Simulation summary

At the r2SCAN on HSE06 geometries level, Zn on In's site next to a vacancy of In in bixbyite In2O3 (space group Ia-3) (charge -1, spin 1/2, on the In site with 6 O at a mean 2.18 Å and the In site with 6 O at a mean 2.19 Å, about C1 symmetry, nucleus: In with 6 O at 2.14 to 2.35 Å, 3.21 Å from the atom with the most spin) shows an indium-115 quadrupole coupling constant eQV_zz/h of 166 MHz and a local spin population from Voronoi analysis of -0.002 electrons.